| Formula | Symmetry | Case | Method | Specific surface energy [J m⁻²] |
|---|---|---|---|---|
| Ca1 Ga2 Pt2 Sc1 (11-20) surface | P-3m1 | 4.4 Å film | PET-OMAD-S (machine-learned potential) | 1.28 |